When the (001) facet of LaIrGe in No. 198 (d$_{slab}$ = 9.7 Å) is calculated with DFT (PBEsol), the E$_{vac}$ − E$_{F}$ is 3.5 eV.